Simulation summary

amorphous InGaZnO4 with a low mass density of 5.53 g cm⁻³, O atom (bonded to 1 Ga and 3 Zn; 3.15 Å from the defect) at interstitial H (charge -1; as a hydroxyl; nearest metals Zn at 2.5 Å, Zn at 2.5 Å, Zn at 2.7 Å, Zn at 3.2 Å and Zn at 3.6 Å) by HSE06 on r2SCAN geometries (remark: such values missed their lab check; a learned potential made the glass; it may ionize in a larger cell; metals trap two of the electrons, and in HSE06 such forms are almost never as stable as charge +1; includes a lasting rearrangement of the glass) → ¹⁷O QCC (C_Q) -2.54 MHz